When LiBa2AlS4 [P21/m] is calculated with r2SCAN+rVV10, the vibrational free energy at 50 K is 39 meV atom⁻¹, the vibrational free energy at 100 K is 35 meV atom⁻¹, the vibrational free energy at 200 K is 17 meV atom⁻¹, the vibrational free energy at 298 K is -11 meV atom⁻¹, the vibrational free energy at 600 K is -137 meV atom⁻¹ and the vibrational free energy at 1000 K is -362 meV atom⁻¹.
We ran r2SCAN+rVV10 on Mg(ClO₃)₂·2H₂O [P2₁/c, #14] and found that its vibrational free energy at 50 K is 142 meV atom⁻¹, its vibrational free energy at 100 K is 140 meV atom⁻¹, its vibrational free energy at 200 K is 132 meV atom⁻¹, its vibrational free energy at 298 K is 117 meV atom⁻¹, its vibrational free energy at 600 K is 45 meV atom⁻¹ and its vibrational free energy at 1000 K is -98 meV atom⁻¹.